Computed values

According to r2SCAN, interstitial H in amorphous InGaZnO4 (charge -1, as a hydroxyl whose O is bonded to Zn at 1.95 Å, Zn at 2.17 Å, In at 2.27 Å, with the next O 2.1 Å from H) (remark: a learned potential made the glass; this method's wavenumbers just missed their lab check) has a harmonic O-H stretch wavenumber of 3622 cm-1, a O-H bond length of 0.972 Å and a Bader charge of H of 0.58 e.